r²SCAN+rVV10 with HSE06 band edges run on BeTe(100) (F-43m)/MgF₂(100) (P4₂/mnm) heterointerface finished: VBO (BeTe − MgF₂) = 7.25 eV, CBO (BeTe − MgF₂) = 4.53e-05 eV
r²SCAN+rVV10 with HSE06 band edges run on Co(0001) (P6₃/mmc) contact to Ca₅P₃O₁₂F(0001) (P6₃/m) (remark: this method failed a lab check: a barrier's change between two metals on one substrate) finished: n-type Schottky barrier height = 3.46 eV, p-type Schottky barrier height = 4.09 eV
r²SCAN+rVV10 run on PtSn(10-10) (P6₃/mmc) covered by TiSe₂(0001) (P-3m1) finished: W_sep = 0.663 J/m², shortest film–substrate distance = 2.69 Å, V_CPD = 1.05 eV
r²SCAN+rVV10 with HSE06 band edges run on B₂O₃(10-11) (P3₁21)/BaSnO₃(110) (Pm-3m) heterointerface, lattice match 2 finished: VBO (B₂O₃ − BaSnO₃) = -0.967 eV, CBO (B₂O₃ − BaSnO₃) = 4.96 eV